Calculated properties

| compound | symmetry | method | bulk modulus B_0 [GPa] |
|---|---|---|---|
| Li₃Pd₂CuH₉ | P3̄m1 | r2SCAN | 87 |